DFT results

r-TiO2 (rutile phase), (110) film strained 50% of the way to the lattice of WO2, space group Imma, the ideal rutile cell's axes a ≤ b by r2SCAN+rVV10 (remark: this method missed its lab check; r2SCAN+rVV10 missed a lab check of how strain shifts anatase's soft mode; undoped rutile TiO2 comes out much too soft) -> soft-mode frequency along a 121 cm-1, soft-mode frequency along b 121 cm-1, soft-mode frequency along c 118 cm-1, soft-mode share of the ionic permittivity along a 0.18, soft-mode share of the ionic permittivity along b 0.18, soft-mode share of the ionic permittivity along c 0.21
amorphous SiO2 with 4.1 OH per nm², reaction O-H* + O-Hf(OMe)3* → (O)2Hf(OMe)2* + MeOH (later ligand exchange; following O-H* + Hf(OMe)4 → O-Hf(OMe)3* + MeOH; the grafted Hf is bonded to one O and two OH of the surface), 1.45 nm² cell by transition-state theory on r2SCAN+rVV10 (remark: this method missed its lab check on barriers; one patch of a glass that a learned potential made; the products lie above the transition state) -> log10 of the rate constant of crossing the barrier in s⁻¹ (100 °C) 11.1, log10 of the rate constant of crossing the barrier in s⁻¹ (200 °C) 11.4, log10 of the rate constant of crossing the barrier in s⁻¹ (300 °C) 11.6, log10 of the rate constant of crossing the barrier in s⁻¹ (400 °C) 11.7
gas-phase reaction CuCl(PH3) → CuCl + PH3 by r2SCAN-D4//PBE0-D3(BJ) (remark: this method missed its lab check) -> bond dissociation enthalpy at 298 K 198.8 kJ/mol
bare silicon (001) surface with a 2×1 reconstruction, band of the wag of PH2 bonded to Si (one mode per cell) at the reacting site after the step PH3(g) → PH2* + H* (at the two atoms of one dimer (bare Si and bare Si)), supercell cross-section 2.4 nm² by r2SCAN+rVV10 (remark: not checked against measurements; this method's intensities are noisy on Si and Ge, and weak ones by twofold or more; the product may have lower forms) -> infrared intensity (per cell, field normal to the surface) 1.3 km/mol
4H-SiC, diffusion of the Se_Si-Va_Si complex, path: the lowest for long-range travel within one plane, charge +1 by DD-r2SCAN (remark: a rival form or path lies close; not checked against measurements) -> migration volume (positive if pressure raises the barrier) 10.4 Å³
InGaZnO4 in P2/m, W on In's site next to interstitial H, with its cations ordered, on the In site with 6 O neighbours at a mean 2.19 Å, net spin 1 μB at charge +3 and 2 μB at charge +2 by DD-r2SCAN (remark: the pair isn't bound at some charges; such barriers missed their lab check, and real ones can be far lower) -> Marcus capture barrier (electron capture at charge +3) 0.02 eV, Marcus capture barrier (hole capture at charge +2) 0.89 eV
CoH(PF2)(PF3)* → CoH(PF3)* + PF2* on Al/Co-terminated CoAl(110) by harmonic transition-state theory on optB88-vdW//rev-vdW-DF2 (remark: the same calculation in rev-vdW-DF2 missed its lab check on barriers) -> log10 of the forward rate constant in s⁻¹ (200 °C) 5.0, log10 of the forward rate constant in s⁻¹ (300 °C) 6.4, log10 of the forward rate constant in s⁻¹ (400 °C) 7.3
aqueous oxidation of the Si-Si bond of Si(SiH3)2(OH)-SiH3 (a cluster model of silicon) by H2O2 with F⁻, +3 explicit H2O, [preassociated etchant] = 1 M, stepwise oxidation by LC-ωPBE-D3(BJ)/SMD//B3LYP-D4 (remark: this method missed its lab check) -> Gibbs energy of the reactant complex relative to the separated reactants (25 °C) 6.8 kJ/mol, Gibbs energy of the first transition state relative to the separated reactants (Si-O forms and H transfer, 25 °C) 67.8 kJ/mol, Gibbs energy of the intermediate relative to the separated reactants (with the bond whole, 25 °C) 66.6 kJ/mol, Gibbs energy of the second transition state relative to the separated reactants (Si-O forms, Si-Si breaks, O-O breaks and H transfer, 25 °C) 98.6 kJ/mol, Gibbs energy of the product complex relative to the separated reactants (25 °C) -490.6 kJ/mol
hydroxylated β-Ga2O3(010) (starting terminal/bridging OH = 5.8/5.8 nm⁻²) with F substituting for OH at a coverage of 2.9 F nm⁻², 1.37 nm^2 surface supercell by r2SCAN+rVV10 -> number of broken back bonds in the cell 0.0
bilayer of H-WSTe (Te-W-S from the bottom) on WSe2 in AbA BcB stacking, stacking written from the bottom layer up, anion sites capitalized, lattice mismatch fully accommodated by strain by rev-vdW-DF2 (remark: not checked against measurements) -> electrostatic potential step (vacuum above minus below) -1336.1 mV, interlayer shear mode of rigid layers 13.1 cm-1, interlayer breathing mode of rigid layers 24.8 cm-1
Rh in Fm-3m, no. 225, boron interstitial, B2H6 and H2 partial pressures of 1 bar each, compound formation neglected by PBEsol on rescaled r2SCAN geometries (remark: the same calculation in r2SCAN missed its lab check on heats of solution; beyond the dilute limit, so only a formal value) -> log10 of the solubility in B atoms per host atom (100 °C) 8.5, log10 of the solubility in B atoms per host atom (400 °C) 7.0, log10 of the solubility in B atoms per host atom (800 °C) 6.3
O_i defect in amorphous In-Ga oxide, cation ratio In:Ga = 1:1, peroxide dumbbell when relaxed at charge 0, O–Ga 1.90 Å and O–In 2.18/2.53 Å at one end, O–In 2.13/2.43 Å at the other, εF at CBM, vs. ½O2 by HSE06 hybrid DFT (remark: a learned potential made the glass; not checked against measurements, and a related check on crystals missed; a single hole may be bound too weakly; one site in one model) -> formation energy (charge -1) 0.41 eV
hydroxylated anatase TiO2(001), with 4.7 terminal OH per nm², reaction O-H* + InMe3 → O-InMe2* + CH4 (first ligand exchange), 1.28 nm² cell by r2SCAN+rVV10 (remark: other bonds change too) -> zero-point correction to the reaction energy (from the separated reactants to the separated products) 0.04 eV
gas-phase reaction NiCp2 + H2O → NiCp(OH) + CpH by CCSD(T)//PBE0-D3(BJ) (remark: not checked against measurements; the program warned about an electronic state) -> reaction enthalpy at 298 K 123.0 kJ/mol
bare Mo(110) slab, reaction Mo(CO)6 → Mo(CO)5* + CO* at a full inhibitor layer of (dimethylamino)trimethylsilane (bound by SiMe3(NMe2) → SiC5H14N* + ½ H2; 2.0 per nm²), less one molecule per cell,, 10 Pa gas pressure, 1.54 nm² cell by transition-state theory on optB88-vdW//r2SCAN+rVV10 (remark: not checked against measurements; from a constrained structure, not a true saddle; the product can fall back, so it assumes a further step that takes 1 s; with estimated vibrations) -> log10 of the net rate per site in s⁻¹, ignoring competing reactions (150 °C) 3.8, log10 of the net rate per site in s⁻¹, ignoring competing reactions (250 °C) 3.5, log10 of the net rate per site in s⁻¹, ignoring competing reactions (350 °C) 3.2
bare Ru(0001) slab, methoxo(methyl)bis(methylcyclopentadienyl)hafnium adsorbed on a full inhibitor layer of ethanol (bound by EtOH → C2H5O* + ½ H2; 5.7 per nm²), 10 Pa gas pressure, 1.57 nm² cell by transition-state theory on optB88-vdW//r2SCAN+rVV10 (remark: not checked against measurements; with estimated vibrations) -> log10 of the equilibrium fractional coverage by the intact molecule, ignoring reactions (250 °C) -7.7